Computed values

With r2SCAN, we obtain for Tl2HfTe3O12 (R-3m, rhombohedral) a hole eff. mass (ab plane) of 6.5 m_0 and a hole effective mass along c of 1.6 m_0. Calculations on NiMn2Te3 (P2_1/m, monoclinic) with r2SCAN+rVV10 yield a mean Bader basin volume V_Bader of Ni of 12.8 Å^3, a mean Bader basin volume V_Bader of Mn of 13.7 Å^3 and a mean Bader basin volume V_Bader of Te of 35.7 Å^3. Calculations on Ba4Hg3In (I4/mmm, tetragonal) with r2SCAN yield an average interband ε₂ between 800 and 2500 nm of 28. With r2SCAN, we obtain for AgIrF6 (R-3, rhombohedral) a volume of 14.5 Å3/atom. With r2SCAN+rVV10, we obtain for GdHICl (P6_3mc, hexagonal) a largest on-site spin moment (sphere-integrated) of 6.87 μ_B and an energy of the lowest competing magnetic order relative to the lowest altermagnetic order of -3.0 meV per magnetic atom. With r2SCAN+U, we obtain for Ca2Ni3O8 (C2/m, monoclinic) an E(VB) − E(VB−1) of 0.16 eV. Calculations on YScCuAl (F-43m, cubic) with r2SCAN yield a 11 component of the elastic stiffness tensor in Voigt notation of 110 GPa, a 12 component of the elastic stiffness tensor in Voigt notation of 61.3 GPa and a 44 component of the elastic stiffness tensor in Voigt notation of 45.9 GPa. Calculations on Sc4AuSiC2 (P-6m2, hexagonal) with r2SCAN yield an ε2^inter(0.5 eV) of 40, an ε2^inter(0.75 eV) of 16, an ε2^inter(1 eV) of 7.4, an ε2^inter(1.25 eV) of 11, an ε2^inter(1.5 eV) of 20 and an ε2^inter(2 eV) of 28. Calculations on Mn4Sb3 (C2/m, monoclinic) with r2SCAN yield a Mn 3d electron count per atom (filled states) of 5.6, a barycentre of the filled part of the Mn 3d band referenced to the Fermi energy of -3.34 eV, a Sb 5s electron count per atom (filled states) of 1.8, a barycentre of the filled part of the Sb 5s band referenced to the Fermi energy of -9.74 eV, a Sb 5p electron count per atom (filled states) of 4.0 and a barycentre of the filled part of the Sb 5p band referenced to the Fermi energy of -3.21 eV. Calculations on ScHf4S8 (R-3m, rhombohedral) with r2SCAN yield a volume of 20.8 Å3/atom. With r2SCAN+rVV10, we obtain for C16H14O2S (P-1) an E(VB) − E(VB−1) of 0.22 eV. With r2SCAN+U, we obtain for orthorhombic perovskite terbium orthoferrite (remark: 4f levels left out) a calculated minimum direct band gap of 2.68 eV. Calculations on Fe8Ni (I4/mmm) with r2SCAN yield a shear modulus of 82.4 GPa, an elastic modulus of 215 GPa, a Poisson's ratio σ of 0.31, a volumetric mass density of 8.02 g/cm^3, a bulk modulus B of 185 GPa and a universal elastic anisotropy index of 1.1. With r2SCAN, we obtain for C11b TaNi2 an orbital-resolved DOS at EF for Ta 5d (eV⁻¹ per Ta atom) of 0.46 and an orbital-resolved DOS at EF for Ni 3d (eV⁻¹ per Ni atom) of 0.23. With r2SCAN, we obtain for Au13Zn3 (P4mm, tetragonal) a Bader partial charge averaged over Au sites of -0.16 e and a Bader partial charge averaged over Zn sites of 0.71 e. With r2SCAN, we obtain for ZrGe2 (Fddd) a reflectance at 450 nm of 56 %, a reflectance at 550 nm of 54 %, a reflectance at 633 nm of 55 % and a reflectance at 650 nm of 55 %. With r2SCAN+rVV10 shifted to the HSE06 gap, we obtain for KYS2 (R-3m, rhombohedral) an energy at which direct absorption first reaches 1 per micrometre of 4.06 eV, a calculated offset of the absorption onset above the band gap of 0.78 eV, an energy at which direct absorption first reaches 10 per micrometre of 4.11 eV, an optical absorption coefficient for vertical transitions at a wavelength of 589 nm of 0.00 per μm and a photovoltaic efficiency limit of a 0.5 μm film from direct optical transitions of 0.0 %. With r2SCAN+rVV10, we obtain for Li3SmTe3 (R-3, rhombohedral) a shortest Li–Te bond length of 2.76 Å and a shortest Sm–Te bond length of 3.13 Å. With r2SCAN+U+rVV10, we obtain for Ni(HSeO3)2·4H2O (C2/c) a Ni 3d electron count per atom (filled states) of 8.2, a normalized first moment of the occupied Ni 3d projected density of states about the VBM of -1.80 eV, a H 1s electron count per atom (filled states) of 0.4, a normalized first moment of the occupied H 1s projected density of states about the VBM of -7.01 eV, a Se 4p electron count per atom (filled states) of 2.2 and a normalized first moment of the occupied Se 4p projected density of states about the VBM of -4.83 eV. With r2SCAN+rVV10 shifted to the HSE06 gap, we obtain for C16H16O3 (P-1, triclinic) a RI at 589 nm (vibration direction 34° from a) of 1.66, a refractive index at 28° from [001] at a wavelength of 589 nm of 1.81 and a principal refractive index at 589 nm (31° from b) of 1.86. Calculations on the 193Ir Mössbauer spectrum of Sc2Ir5ZnB2 (P4/mbm) with r2SCAN yield a ⟨δ⟩ relative to Ir metal of -0.14 mm/s. With r2SCAN+rVV10, we obtain for C12H10Cl3NO3S (P2_1/m, monoclinic) a Bader partial charge averaged over C sites of 0.04 e, a Bader partial charge averaged over H sites of 0.23 e, a Bader partial charge averaged over O sites of -1.42 e, a Bader partial charge averaged over N sites of -1.23 e, a Bader partial charge averaged over S sites of 3.41 e and a Bader partial charge averaged over Cl sites of -0.24 e. Calculations on Hf2RuPdBi2 (I-42d, tetragonal) with r2SCAN yield a bulk elastic modulus of 130 GPa. Calculations on LuMn4Al8 (I4/mmm, tetragonal) with r2SCAN yield a Bader partial charge averaged over Lu sites of 1.52 e, a Bader partial charge averaged over Mn sites of -1.32 e and a Bader partial charge averaged over Al sites of 0.47 e.